Simulation summary

We ran r²SCAN molecular dynamics on the Al primary knock-on atom (PKA) in cubic AlSb (aluminium antimonide) (F4̄3m) (7.57 eV PKA bonded to 4 Sb, 144-atom supercell, 0 K, recoil along [0.34 0.92 -1], 49° from the direction to a bonded neighbor, impact parameter 1.1 Å relative to the Al atom 4.2 Å ahead, single trajectory) and found that its PKA displacement at t = 4.38 fs is 0.32 Å, its PKA displacement at t = 5.94 fs is 0.43 Å, its PKA displacement at t = 7.54 fs is 0.54 Å, its PKA displacement at t = 10.84 fs is 0.76 Å, its PKA displacement at t = 16.18 fs is 1.09 Å and its PKA displacement at t = 23.86 fs is 1.52 Å.

When the band of the bend of CH bonded to two C (mixed with the C-C stretch of CH bonded to two C; O-C stretch of CH3 bonded to O; the 3rd highest in wavenumber of 8 such; one mode per cell) at the reacting site after the step O-H* + SiPh(OMe)3 → O-SiPh(OMe)2* + MeOH on OH-terminated α-cristobalite SiO₂(101) with 4.9 single Si-OH groups per nm² (A_cell = 1.6 nm²) is calculated with DFT-PBEsol (remark: not checked against measurements; another conformer than in r2SCAN+rVV10; the product may have lower forms), the surface-normal component of the infrared intensity per cell is 7.3 km/mol.

When the adsorbed product of the step O-H* + SiH3(NiPr2) → O-SiH3* + HNiPr2 on hydroxylated monoclinic HfO2(-111), with 2.3 terminal OH, 2.3 bridging OH and 2.3 H2O per nm² (coverage 0.76 per nm²) is calculated with r²SCAN on r²SCAN+rVV10 geometries (remark: the product may have lower forms), the adsorbate-induced VL shift vs. the surface before adsorption is 0.00 eV.

We ran DFT-PBEsol on substitutional Cl–V_Al pair diffusion along the Σ3 (112)[11̄0] symmetric tilt grain boundary in CsCl-type RhAl (remark: not checked against measurements) and found that its migration activation energy Ea,m parallel to [11̄0] is 2.76 eV, its migration activation energy Ea,m parallel to [111̄] is 3.41 eV, its excess migration barrier over bulk for the easiest direction is 0.61 eV and its migration barrier in the easiest direction minus the bulk's, plus the segregation energy is -0.53 eV.

We ran r²SCAN ΔSCF on an O atom (neighbours Ga at 1.77 Å (which has 4 O), Ga at 1.90 Å (5 O), Ga at 1.97 Å (6 O); 2.58 Å from the defect) at interstitial H (charge -1; as H on metal; nearest metals Ga at 1.6 Å, Ga at 2.0 Å, Ga at 3.1 Å, Ga at 3.6 Å and Ga at 3.6 Å) in amorphous Ga₂O₃ (remark: not checked against measurements; a learned potential made the glass; usually not the lowest form at this charge; without the cell's charged background, about 0.2 eV higher per unit of positive charge) and found that its O 1s binding energy relative to the average for oxygen in the defect-free film is -0.56 eV.

We ran HISS on Si on Hf's site near the interface of monoclinic HfO2(001) on amorphous SiO2 (site 0.4 Å inside monoclinic HfO₂, counted from interface 2, coordinated to 7 O) (remark: one site in one model; a metastable level in HSE06; includes a wider rearrangement of the stack; the same calculation in HSE06 missed its lab check) and found that its height of the +1/0 charge-state transition level above the valence band maximum of monoclinic HfO₂ is 1.50 eV and its height of the 0/-1 charge-state transition level above the valence band maximum of monoclinic HfO₂ is 6.14 eV.

We ran rev-vdW-DF2 on Co(acac)3 adsorbed on Co/Si-terminated CoSi(100) precovered with 10.2 H per nm² (1.56 nm² cell, acac: acetylacetonate) and found that its total net Bader charge summed over the adsorbate atoms is 0.03 e, its adsorption-induced work function change is -0.45 eV and its wavenumber of the stiffest harmonic adsorbate mode is 3116 cm-1.

When hydrolytic cleavage of the germanium–silicon bond of the SiGe model compound GeH₂(SiH₃)-SiH₃ by H2O in an aqueous medium (direct pathway with no adduct intermediate, in pure water, 2 extra water molecules treated explicitly) is calculated with LC-ωPBE-D3(BJ)/SMD//B3LYP-D4 (remark: this method missed its lab check), the ΔGRC relative to isolated reactants (T = 25 °C) is 23.1 kJ mol⁻¹, the ΔG(separated reactants → TS, 25 °C) for concerted Ge–O formation, Ge–Si cleavage and H transfer is 224.0 kJ mol⁻¹ and the Gibbs energy ΔG of the post-reactive complex relative to the reactants at infinite separation (25 °C) is 37.0 kJ mol⁻¹.

When Re impurity in cubic TaC (tantalum(IV) carbide) (Fm3̄m) (element-rich limits at μi = μi(pure element) or where a vacancy formation energy reaches zero, other compounds neglected) is calculated with optB86b-vdW on r²SCAN geometries (remark: not checked against measurements), the activation energy for interstitial diffusion at equilibrium under Ta-rich conditions, referenced to the most stable site is 9.40 eV and the activation energy for interstitial diffusion at equilibrium under C-rich conditions, referenced to the most stable site is 9.99 eV.

We ran r²SCAN with semicore states on the 60 In atoms in amorphous indium gallium zinc oxide with an atomic ratio of In:Ga:Zn = 10:1:1 (defect-free, melt-quenched sample 5) (remark: such values missed their lab check, which had only other elements; a learned potential made the glass) and found that its average magnitude of the ¹¹⁵In quadrupole coupling constant C_Q over all In atoms is 215 MHz, its average absolute nuclear quadrupole coupling constant (C_Q) of ¹¹⁵In for the 31 sites with 5-fold oxygen coordination is 232 MHz and its average absolute nuclear quadrupole coupling constant (C_Q) of ¹¹⁵In for the 29 sites with 6-fold oxygen coordination is 196 MHz.

We ran TASK on O vacancy near the amorphous La₂O₃/amorphous HfO₂ interface (at a depth of 0.4 Å in amorphous HfO₂ from interface 2, with 3 Hf and 1 La nearest neighbors) (remark: one site in one model; the glass itself may hold the carrier; not converged with the cell's size; the same calculation in HSE06 missed its lab check) and found that its defect level (-1/-2) above EV of a-La₂O₃ is 3.94 eV.

When Pt on W's site in amorphous W4N (mean over sites) is calculated with RPBE on r²SCAN geometries (remark: not checked against measurements; a learned potential made the glass), the substitutional formation energy referenced to bulk Pt and bulk W is -0.28 eV.

We ran rev-vdW-DF2 on SiICH3 adsorbed on Si-terminated HfSi(210) (axes b < c < a) and found that its shortest Si(adsorbate)–Si(surface) bond length is 2.44 Å, its closest Si(ads)–Hf(surf) contact is 2.60 Å, its closest I(ads)–Hf(surf) contact is 2.92 Å, its internal C-H bond length of the adsorbate is 1.10 Å, its internal C-Si bond length of the adsorbate is 1.90 Å and its internal Si-I bond length of the adsorbate is 2.76 Å.

When a surface Rh atom (bonded to 9 Rh, and to N and Hf of the adsorbate; 0.3 Å above the adsorbate-free surface's top heavy atom; one of 2 alike) beside intact adsorbed HfCp(NMe2)3 on bare Rh(111) slab (surface coverage 1.01 nm⁻²) is calculated with r²SCAN on r²SCAN+rVV10 geometries (remark: partly dissociated, with a bond stretched by over 18%), the ground-state Bader charge of Rh is -0.04 e and the q_Bader(Rh) with the core hole (hole charge included) is -0.13 e.

We ran HISS on V_Ga near the SiO₂/Al₀.₂₅Ga₀.₇₅N interface on the polar faces of Al₀.₂₅Ga₀.₇₅N (0.8 Å into the Al0.25Ga0.75N from interface 1, the metal face, (0001), of Al0.25Ga0.75N against SiO2, at a site bonded to 3 N + 1 O) (remark: one site in one model; the defect moves or rebonds away from this site; includes a wider rearrangement of the stack; not converged with the cell's size; the same calculation in HSE06 missed its lab check) and found that its E(+4/+3) − EV, with EV of Al₀.₂₅Ga₀.₇₅N is 0.17 eV and its E(+3/+2) − EV, with EV of Al₀.₂₅Ga₀.₇₅N is 2.00 eV.

We ran ωB97M-V/SMD//B3LYP-D4 with no outer waters on the aqueous conversion of [Al(C6H15NO3)(H2O)5]³⁺ (octahedral, singlet, ligand bound by 1 alcohol O, protonated at alcohol O ×2 and amine N) to [Al(C6H16NO3)(OH)(H2O)4]³⁺ (octahedral, singlet, ligand bound by 1 alcohol OH, protonated at alcohol O ×2, amine N and coordinated alcohol O) (balanced by liquid water; ligand, in any protonation state: triethanolamine) (remark: not checked against measurements) and found that its ΔG°(25 °C) is 9.3 kJ mol⁻¹.